First-principles data

[DFT-PBE] manganese sulfate (MnSO4) in Cmcm, #63: heat of formation = -1.45 eV/atom; vs expt.: formation enthalpy = -1064 kJ/mol (298 K)
[DFT (LDA)] BiTaSe4 in P2/m: computed bandgap energy = 0.00 eV